- an antiparallel bilayer of PtS2 in AbC CbA stacking, under a vertical pressure of 8 GPa, sites lettered from the bottom, anions in capitals: optB86b-vdW (remark: not checked against measurements; sensitive to the choice of valence shells) H − H(AbC AcB) 533.91 meV per unit cell, spacing of the atomic planes bounding the van der Waals gap 3.051 Å
- antiparallel bilayer of SnSe2 with its upper layer shifted 1/6 of the cell's long diagonal from AbC CbA stacking, under a vertical pressure of 4 GPa, sites lettered from the bottom, anions in capitals, AbC AcB is at 1/3: r²SCAN+rVV10 (remark: not checked against measurements) H − H(AbC AcB) 191.74 meV per unit cell, spacing of the atomic planes bounding the van der Waals gap 3.028 Å, electrostatic potential of the top vacuum region relative to the bottom one 30.3 mV
- an antiparallel bilayer of ZrSe2 in AbC CbA stacking, under a vertical pressure of 4 GPa, sites lettered from the bottom, anions in capitals: rev-vdW-DF2 (remark: not checked against measurements; sensitive to the choice of valence shells) H − H(AbC AcB) 210.32 meV per unit cell, spacing of the atomic planes bounding the van der Waals gap 3.171 Å
- an antiparallel bilayer of PtSe2 midway between AbC AcB and AbC BaC stacking, under a vertical pressure of 2 GPa, sites lettered from the bottom, anions in capitals: optB86b-vdW (remark: not checked against measurements; sensitive to the choice of valence shells) H − H(AbC AcB) 50.29 meV per unit cell, spacing of the atomic planes bounding the van der Waals gap 2.723 Å
- antiparallel bilayer SnS2 halfway between the AbC AcB and AbC BaC stackings, compressed along the stacking direction at 4 GPa, stacking written bottom first, anions in caps: LDA (remark: not checked against measurements) H − H(AbC AcB) 63.14 meV per unit cell, spacing of the atomic planes bounding the van der Waals gap 2.528 Å
- antiparallel bilayer of HfS2 with its upper layer shifted 5/12 of the cell's long diagonal from AbC CbA stacking, under a vertical pressure of 4 GPa, sites lettered from the bottom, anions in capitals, AbC AcB is at 1/3: r²SCAN+rVV10 (remark: not checked against measurements) H − H(AbC AcB) 18.57 meV per unit cell, spacing of the atomic planes bounding the van der Waals gap 2.765 Å, electrostatic potential of the top vacuum region relative to the bottom one 23.4 mV
- an antiparallel bilayer of HfSe2 with its upper layer shifted 1/6 of the cell's long diagonal from AbC CbA stacking, under a vertical pressure of 8 GPa, sites lettered from the bottom, anions in capitals, AbC AcB is at 1/3: r²SCAN+rVV10 (remark: not checked against measurements) H − H(AbC AcB) 197.57 meV per unit cell, spacing of the atomic planes bounding the van der Waals gap 2.881 Å, electrostatic potential of the top vacuum region relative to the bottom one 31.6 mV